DFT results

formula & symmetry & system & method & remark & result \\
\hline
Co & Fm-3m & step along [010] on the (100) surface, unreconstructed, one layer high, from the vicinal (401) surface with terraces 6.9 Å wide, mean over the Co atoms with 8 neighbours within 2.94 Å & DFT (PBEsol) & - & displacement u_⊥ from the bulk lattice site (normal to the vicinal plane, positive outwards) -0.06 angstrom; mean bond-length relaxation (d − d_bulk)/d_bulk -1.1 %; ε_d − E_F (occupied states only) -2.05 eV; local magnetic moment 1.79 μ_B \\
amorphous SiO2 slab bearing 4.1 OH per square nanometer of surface & - & band of the O-H stretch of hydrogen-bonded OH bonded to Si (the higher in wavenumber of 2 such; one mode per cell) at the reacting site before the step O-H* + Si(nPr)(OMe)3 → O-Si(OMe)3* + C3H8, 1.5 nm² cell & DFT (PBEsol) & such values missed their lab check in r2SCAN+rVV10; one small patch, and a learned potential made the glass & band position (harmonic approximation) 3364 cm-1 \\
InP:Sc (F-43m, [Sc] = 1.2×10²¹ cm⁻³, 6.25% of the In sublattice) & - & periodic array of neutral dopants, at the undoped r2SCAN+rVV10 lattice, no spin-orbit coupling & DFT (r2SCAN) & not checked against measurements & mean energy of the lowest Sc d resonance in the conduction band relative to the VBM 2.36 eV; low-energy edge of the lowest scandium d level in the conduction band above the valence-band edge 1.98 eV; top of the lowest Sc d level in the conduction band above the valence band edge 3.41 eV; filling fraction of the lowest-lying Sc d state in the conduction band 0.0 %; percentage of the lowest Sc d level in the conduction band residing on Sc 48 % \\
OH-covered (0001) face of α-Al2O3 bearing 15.3 bridging OH groups per square nanometre & - & ordered monolayer of the silanetriol C6H3F5O3Si (O-H* + R-Si(OH)3 → O-Si(OH)2R* + H2O, R = pentafluorophenyl), 3.41 molecules per nm², 2 per cell & rev-vdW-DF2 & this kind of calculation missed its lab check; the silanes aren't cross-linked & ML thickness (top atom of uncoated substrate to top atom of film, leaving out H) 6.9 angstrom \\
the first transition state in the aqueous cleavage of the Si-N bond of Si(NH2)(OH)2-N(SiH3)2 (a cluster model of silicon nitride) by F⁻ with NH4⁺ & - & 3 further explicit waters, etchant at 1 mol/L, its parts already together, associative path; at this point: Si-F forms and H transfer & B3LYP-D4/C-PCM & - & Si–N(leaving group) distance 1.739 angstrom; unsigned wavenumber of the imaginary mode 193 cm-1; interatomic distance r(Si-F) for the developing bond 2.260 angstrom; angle between the forming bond and the leaving-group bond 87 ° \\
chlorinated monoclinic HfO2(-111), with 9.2 Cl per nm² & - & reaction Hf* + Cl* + H2O(g) → Hf(OH)* + HCl(g) at a top Hf atom (originally bonded to 4 O and 3 Cl), 1.31 nm² cell & rev-vdW-DF2//r²SCAN+rVV10 & not checked against measurements; a state may be metastable; includes the strain of a crowded layer; may include a rearrangement of the surface & ΔE_rxn for the ligand-uptake step -1.06 eV \\
the reaction AlH3(N(CH3)3)* → AlH3* + N(CH3)3* on Al/Rh-terminated RhAl(110) precovered with 15.8 Rh per nm² & - & 1.01 nm² cell & harmonic transition-state theory on rev-vdW-DF2 & this method missed its lab check on clean surfaces' barriers; only an estimate, as no saddle converged; may be too fast, as any rise to the separated fragments isn't counted & log10 of the reaction probability per gas-surface collision at 300 °C 0.0 \\
CH3O adsorbed on Mo(321) precovered with 2.4 (Cp) per nm² & - & 1.67 nm² cell & optB88-vdW//rev-vdW-DF2 & the same calculation in rev-vdW-DF2 missed its lab check on clean surfaces; the layer has a lower arrangement that the search missed & ΔE_f (vs. CH4(g), H2O(g), H2(g)) -0.58 eV \\